We ran PET-OMat-S (machine-learned potential) on Sn₃RuY₃Ge₂ (P6̄2m, hexagonal) ([11̄00] axis strained uniaxially by +0.75%) and found that its atomic volume is 22.7 Å³/atom.
We ran MGGAC on TaZrAl4 (F-43m) and found that its reflectance R at λ = 589 nm is 52.93 %, its refractive index at a wavelength of 589 nm is 3.928, its k at 589 nm is 3.015, its refractive index at a wavelength of 193 nm is 1.492 and its k at 193 nm is 2.658.
When Ni₃Ir₇ (C2/m, monoclinic) is calculated with DFT-PBEsol, the minimum distance from Ir to its nearest neighbors is 2.589 Å and the longest Ir bond length in the first coordination shell is 2.680 Å.
We ran DFT-HSE06 on CrRuIrGa (R3m) (+2% uniaxial strain along [1-100], other dimensions held) and found that its maximum spin magnetic moment on a single atom is 2.707 Bohr magnetons.
We ran MACE-MPA-0 (machine-learned potential) on ordered InAs₀.₂₅Sb₀.₇₅ (Fmm2, orthorhombic) and found that its relative energy vs. Pmm2 ordering is -1.117 meV/atom.
We ran EAM (force field) on Ni₃Co₃Fe (P6₃/m, hexagonal) and found that its atomic volume is 11.1 Å³/atom.
We ran DFT-HSE06 on ordered Mg₀.₂₅Hg₀.₇₅Se (Pmm2, orthorhombic) (remark: doubtful: it includes the strain energy of another functional's geometry) and found that its relative energy vs. I4̄2m ordering is -1.006 meV/atom.
We ran DFT-r2SCAN on Zn₄CoY (F4̄3m, cubic) (P = 7.5 GPa) and found that its harmonic mean of the directional hole effective masses is 0.219 m_0.
When BiAgS₂ (P4mm, tetragonal) is calculated with GAM, the min. optical phonon freq. at Γ (imag. as negative) is -68.68 cm^-1.
When C₆H₆BIO₂ (P1̄, triclinic) is calculated with optB86b-vdW, the calculated lowest direct bandgap is 3.375 eV.
We ran DFT-PBEsol on TiRh (Pmma) and found that its N(E) within ~0.4 eV of EF is 0.976 states/eV per atom, its Voigt–Reuss–Hill shear modulus is 60.94 GPa, its VRH-averaged elastic modulus E is 166.6 GPa, its Poisson's ratio (Hill) is 0.366, its longitudinal wave velocity of the polycrystalline aggregate is 5.774 km s⁻¹ and its polycrystalline shear wave velocity is 2.651 km s⁻¹.
When Nb₂WTaSi₄As₄ (I4mm, tetragonal) is calculated with DFT-HSE06, the calculated Eg is 0.00 eV.